r²SCAN+rVV10 predicts that the reaction Si4H10(g) → Si2H5* + Si2H5* (dissociative adsorption) at two neighbouring rebonded atoms at a step's foot (bare Si and bare Si) on Si(001)-(2×1):H surface with SB steps of the rebonded type, bare only at the reaction site (A = 4.73 nm² per surface cell) (remark: not checked against measurements) has a precursor-state adsorption energy before reaction (negative = bound) of -0.69 eV and an energy change on going from the separated reactants to the product of -2.80 eV. rev-vdW-DF2//r²SCAN+rVV10 gives the etch step (*O)SiF3 + CF2(g) → SiF3-CF2-*O (CF2 inserting into the Si-O back bond; once the site has reacted with 2 HF) on α-cristobalite SiO2(101) with 4.9 F per nm² (1.63 nm² cell) (remark: not checked against measurements) an adsorption energy of the pre-reaction complex (negative if exothermic) of -0.45 eV and an E_rxn (product minus isolated reactants) of -0.99 eV.